Calculated properties

Calculations on a Hf atom (bonded to 5 O at 1.96 to 2.15 Å; 3.7 Å from the defect's centre; 2.3 Å into the amorphous HfO2 from the interface) at a Si vacancy (charge 0; 0.4 Å into the Si from the interface) in a stack of HfO<sub>2</sub>/Si(001) interface with r²SCAN ΔSCF on HSE06 geometries (remark: atoms' shifts narrowly missed their lab check; one small model of the interface; the frozen core made Hf's shifts 21% too large in test molecules) yield a Hf 4f chemical shift relative to the same atom in the absence of the defect of 0.29 eV.
With r²SCAN+rVV10, we obtain for the etch step (*Ge)Ge(OH)3 + HF(g) → *GeH + GeF(OH)3(g) (HF breaking the last Ge-Ge back bond; once the site has reacted with 2 H2O) on H-Ge(111) surface with each top Ge atom singly terminated (1.25 nm² surface cell) (remark: may include the relief of strain in an etched pit) a zero-point energy correction to the reaction energy from separated reactants to separated products of -0.03 eV.
Calculations on O diffusion along the coincidence interface of Cu(111) with Al-terminated α-Al2O3(0001) (matched at 13:4 surface cells, rotated by 13.9°, Al2O3 strained by -4.2% and -4.2%) with RPBE (remark: the same calculation in r2SCAN missed its lab check; an idealized interface; the cell's two interfaces act on each other across the thin layer) yield a segregation energy referenced to the solute's lowest-energy site in bulk Cu (negative values favor segregation) of -2.77 eV.
Calculations on Ru(CO)<sub>4</sub> adsorbed on Ru(0001) already carrying 5.0 O adatoms per square nanometre (surface cell area 1.59 nm²) with r²SCAN+rVV10//rev-vdW-DF2 (remark: the same calculation in rev-vdW-DF2 missed its lab check on clean surfaces; a ligand is bound by another atom than usual) yield an adsorption energy, with more negative values meaning stronger binding of -4.02 eV.
Calculations on vacancy-mediated Ir diffusion in orthorhombic Ni<sub>2</sub>Si (Pnma, #62) (Ni-site species + V_Ni pair, cell setting with b < a < c) with r²SCAN (remark: not checked against measurements; activation energies built on it missed their lab check) yield a diffusion barrier along [010] of 1.50 eV, an upper bound on the migration barrier within the (100) plane of 2.16 eV, an upper limit on the migration energy for diffusion in all three dimensions of 2.37 eV and an energy of the highest solute–vacancy exchange transition state above the lowest-energy solute–vacancy pair of 1.50 eV.
Calculations on aqueous [Ru(C2H3O2)(OH)3(H2O)2] (octahedral, triplet, ligand bound by 1 carboxyl O; ligand, in any protonation state: acetate) with ωB97M-V/SMD//B3LYP-D4 with no outer waters yield a Ru IAO atomic charge of 1.65 e, an intrinsic atomic orbital charge on the acetate ligand of -0.60 e, an average intrinsic atomic orbital (IAO) charge per coordinated water molecule of 0.14 e, an average intrinsic atomic orbital (IAO) charge per OH ligand of -0.44 e, a most positive H atomic charge (IAO) of 0.444 e and a spin population on Ru of 1.60.
Calculations on a hydroxyl's O at interstitial H (charge +1) in a-InGaZnO (In:Ga:Zn = 4:2:3) with LAK with a full core hole on r²SCAN geometries (remark: such values missed their lab check; a learned potential made the glass; some sites aren't minima in HSE06; some sites include a lasting rearrangement of the glass) yield a center of gravity of the O K-edge absorption from 528 to 548 eV (mean of 24 sites, 1 eV broadening, energy scale calibrated to the measured ZnO peak) of 539.34 eV, a centre of gravity of the oxygen K-edge X-ray absorption from 528 to 548 eV, with 1 eV broadening and the energy scale set by the measured ZnO peak, smallest of 24 site values of 538.92 eV, a highest O K-edge XAS centroid among 24 sites (528–548 eV window, 1 eV broadening, aligned to the experimental peak of ZnO) of 539.74 eV, an O K-edge centroid scatter (1σ, 24 sites) of 0.21 eV and a site-averaged O K-edge NEXAFS centroid for the 6 atoms with a first coordination shell of 2 In and 1 Zn (528–548 eV window, 1 eV broadening, calibrated to the experimental peak position of ZnO) of 539.46 eV.
Calculations on an F atom (in F5W; bonded to W; one of 5 alike) of the adsorbed product of the step Si-H* + WF6 → Si-WF5* + HF on hydrogen-passivated Si<sub>0.5</sub>Ge<sub>0.5</sub>(100)-2×1 surface (one H on each dimer atom) (surface coverage 0.82 nm⁻²) with HSE06 ΔSCF on r²SCAN+rVV10 geometries (remark: not checked against measurements; one random arrangement of the alloy; the product may have lower forms; less sure, as electrons probably drifted into a level that the hole pulls down) yield a chemical shift ΔE<sub>b</sub> of the fluorine 1s binding energy relative to fluorine bonded to tungsten in WF<sub>6</sub> vapour of -3.74 eV.
Calculations on Hf on Y's site in cubic Y2O3 (Ia-3) (charge 0, spin 1/2, on the Y site with 6 O at a mean 2.28 Å, about C1 symmetry, nucleus: O with 1 Hf at 2.06 Å and 3 Y at 2.30 to 2.37 Å, 2.37 Å from the atom with the most spin) with HSE yield a local p-channel spin population (PAW-sphere projection) of 0.010 electrons.
Calculations on Zr migration by the vacancy mechanism in rutile GeO2 (P42/mnm) (path: the lowest for long-range travel along one line, on Ge's site, paired with a vacancy of Ge, charge -4) with r²SCAN (remark: a rival form or path lies close; not checked against measurements) yield a lowest principal value of the migration dipole tensor, P<sub>saddle</sub> − ⟨P<sub>ground</sub>⟩ with the ground state averaged over its orientations (positive when it dilates the lattice) of -10.5 eV, an intermediate principal component of the activation elastic dipole, saddle point minus orientation-averaged ground state (positive if it expands the crystal) of -1.5 eV and a max. principal value of the migration dipole tensor, transition state minus orientational average of the ground state (> 0 for expansion) of 25.2 eV.
Calculations on H<sub>3</sub>PO<sub>4</sub>-mediated Y–O bond scission in the Y<sub>2</sub>O<sub>3</sub> model cluster YF<sub>2</sub>(H<sub>2</sub>O)-OY(OH)<sub>2</sub>(H<sub>2</sub>O) in water (3 additional explicit water molecules, 1 M etchant, alternative to the lowest pathway found, incoming group binds to the metal first) with PBE0-D3(BJ)/SMD//B3LYP-D4 (remark: this method missed its lab check; the metal has fewer neighbors than in many solids, so may react far more easily than its film; the metal may hold too few waters; ωB97M-V's barriers on metals are below measured ones; forms with a further bridge, which can be much lower, were left out) yield a Δ‡G at 25 °C (greatest increase from the reactants or any preceding local minimum) of 32.4 kJ/mol.
Calculations on a Hf atom (bonded to 5 O at 2.04 to 2.40 Å and 1 N at 2.04 Å; bonded to the added N; 2.4 Å into the amorphous HfO2 from the interface) at an O vacancy with added N (charge -1; 1.0 Å into the amorphous HfO2 from the interface) in a stack of bilayer of a-HfO<sub>2</sub> on top of a-InGa<sub>3</sub>Zn<sub>2</sub>O<sub>8</sub> with HSE06 ΔSCF (remark: atoms' shifts narrowly missed their lab check; one small model of the interface; the frozen core made Hf's shifts 21% too large in test molecules) yield a Hf 4f chemical shift relative to the same atom in the absence of the defect of -0.80 eV.